Compound, Space group, Theory, Result
PrCuAl, P-62m, r2SCAN, Cu–Al nearest-neighbor distance 2.62 Å; Pr–Cu nearest-neighbor distance 2.99 Å
CH3NH3SnCl3, Pm, r2SCAN+rVV10 shifted to the HSE06 gap, principal index of refraction at λ = 589 nm with vibration direction 32° from c 1.97; n(589 nm) at 23° from the a axis 2.08; RI at 589 nm (along b) 2.20
Sc4MgNi, F-43m, r2SCAN, stiffness matrix element C11 89.1 GPa; stiffness matrix element C12 55.0 GPa; stiffness matrix element C44 29.3 GPa
RbCuUSe3, Cmcm, r2SCAN+rVV10, magnetization 0.14 T